DFT results

Ti substituting for Si at the coincidence interface of C54 TiSi2(001) with Ti-terminated TiN(111), most stable site, one antisite atom per 1.38 nm², matched at 7:19 surface cells, rotated by 4.2°, TiN strained by -3.1% and -3.6%, with a the shortest axis and c the longest
functional: DFT-r2SCAN
remark: an idealized interface, with no sites tried inside the TiN; a lower, rearranged form isn't counted; may not be fully relaxed; the host has moments that may be an artifact; the interface was relaxed in a higher electronic state
nearest-neighbor Ti-Si distance from the antisite atom: 2.57 angstrom
nearest-neighbour Ti-Ti distance of the antisite atom: 2.69 angstrom
Bader charge of the Ti antisite: 0.89 e
Hirshfeld-partitioned magnetic moment of the antisite Ti: 0.00 Bohr magnetons
Voronoi polyhedron volume, Ti antisite: 15.1 Å3